1. (111) CdF2 surface, ligand transfer F* + SiHCl(CH3)2 → Cl* + SiHF(CH3)2, which hands Cl to a top Cd atom (originally bonded to 7 F), surface unit cell of 1.50 nm²: RPBE//r2SCAN+rVV10 (remark: r2SCAN+rVV10 missed its lab check on barriers) activation energy Ea, referenced to the adsorbed state 0.60 eV, TS energy relative to separated reactants 0.93 eV, reverse barrier from the adsorbed products 1.50 eV